| Compound | Space group | Method | Remark | Result |
|---|---|---|---|---|
| ordered FeSe1.5S0.5 | Pm, #6 | r2SCAN | signs depend on the cell's orientation | piezoelectric stress coefficient e31 0.01 C/m2; piezoelectric stress coefficient e32 -0.02 C/m2; piezoelectric stress coefficient e33 -0.07 C/m2; piezoelectric stress coefficient e35 -0.06 C/m2 |
| CdGaSbTe | R3m, #160 | r2SCAN+rVV10 and r2SCAN | signs depend on the cell's orientation | piezoelectric stress coefficient e15 0.08 C/m2; piezoelectric stress coefficient e22 0.08 C/m2; piezoelectric stress coefficient e31 -0.05 C/m2; piezoelectric stress coefficient e33 -0.08 C/m2 |
| strontium aluminum oxide (Sr2Al2O5) | Ima2, #46 | r2SCAN | signs depend on the cell's orientation | piezoelectric stress coefficient e15 -1.10 C/m2; piezoelectric stress coefficient e24 -0.08 C/m2; piezoelectric stress coefficient e31 -0.50 C/m2; piezoelectric stress coefficient e32 -0.18 C/m2; piezoelectric stress coefficient e33 0.25 C/m2 |
| lanthanum titanium niobium oxide (LaTiNbO6) | C2, #5 | r2SCAN | signs depend on the cell's orientation | piezoelectric stress coefficient e34 0.10 C/m2; piezoelectric stress coefficient e36 0.15 C/m2 |
| AsMgPSn | I212121, #24 | r2SCAN+rVV10 and r2SCAN | signs depend on the cell's orientation | piezoelectric stress coefficient e14 0.11 C/m2; piezoelectric stress coefficient e25 0.11 C/m2; piezoelectric stress coefficient e36 0.10 C/m2 |
| silver scandium sulfide (AgSc5S8) | F-43m, #216 | r2SCAN | signs depend on the cell's orientation | piezoelectric stress coefficient e14 -0.08 C/m2 |
| AgScP2O7 | C2 | r2SCAN | signs depend on the cell's orientation | piezoelectric stress coefficient e34 0.12 C/m2; piezoelectric stress coefficient e36 -0.23 C/m2 |
| Au2BaSSe3Sn | P1, #1 | r2SCAN+rVV10 and r2SCAN | signs depend on the cell's orientation | piezoelectric stress coefficient e11 -0.12 C/m2; piezoelectric stress coefficient e12 -0.08 C/m2; piezoelectric stress coefficient e13 0.09 C/m2; piezoelectric stress coefficient e14 -0.02 C/m2; piezoelectric stress coefficient e15 -0.06 C/m2; piezoelectric stress coefficient e16 -0.05 C/m2 |
| GdGeKS4 | P21, #4 | r2SCAN+rVV10 and HSE06 | signs depend on the cell's orientation | piezoelectric stress coefficient e14 -0.01 C/m2; piezoelectric stress coefficient e16 -0.06 C/m2; piezoelectric stress coefficient e21 0.13 C/m2; piezoelectric stress coefficient e22 0.33 C/m2; piezoelectric stress coefficient e23 -0.12 C/m2; piezoelectric stress coefficient e25 0.00 C/m2 |
| CdSeTeZn | R3m, #160 | r2SCAN+rVV10 and r2SCAN | signs depend on the cell's orientation | piezoelectric stress coefficient e15 -0.02 C/m2; piezoelectric stress coefficient e22 0.05 C/m2; piezoelectric stress coefficient e31 0.02 C/m2; piezoelectric stress coefficient e33 0.06 C/m2 |
| GaInSSe3Zn | P1, #1 | r2SCAN+rVV10 and r2SCAN | signs depend on the cell's orientation | piezoelectric stress coefficient e11 0.01 C/m2; piezoelectric stress coefficient e12 0.01 C/m2; piezoelectric stress coefficient e13 0.01 C/m2; piezoelectric stress coefficient e14 0.16 C/m2; piezoelectric stress coefficient e15 0.06 C/m2; piezoelectric stress coefficient e16 0.01 C/m2 |
| zinc chromium nitride (Zn3CrN4) | Pmn21, #31 | r2SCAN | signs depend on the cell's orientation | piezoelectric stress coefficient e15 0.16 C/m2; piezoelectric stress coefficient e24 0.43 C/m2; piezoelectric stress coefficient e31 0.47 C/m2; piezoelectric stress coefficient e32 0.31 C/m2; piezoelectric stress coefficient e33 -0.69 C/m2 |
| Cd5TeS4 | I-4m2 | r2SCAN+rVV10 and r2SCAN | signs depend on the cell's orientation | piezoelectric stress coefficient e15 -0.24 C/m2; piezoelectric stress coefficient e31 -0.28 C/m2 |
| BaCu2S3SeSi | P1, #1 | r2SCAN | signs depend on the cell's orientation | piezoelectric stress coefficient e31 0.36 C/m2; piezoelectric stress coefficient e32 -0.37 C/m2; piezoelectric stress coefficient e33 0.02 C/m2; piezoelectric stress coefficient e34 -0.03 C/m2; piezoelectric stress coefficient e35 0.05 C/m2; piezoelectric stress coefficient e36 0.21 C/m2 |
| half-Heusler GeNiTi | - | r2SCAN | signs depend on the cell's orientation | piezoelectric stress coefficient e14 -0.12 C/m2 |
| Th3Sb4 | I-43d | r2SCAN+rVV10 and r2SCAN | signs depend on the cell's orientation | piezoelectric stress coefficient e14 -0.29 C/m2 |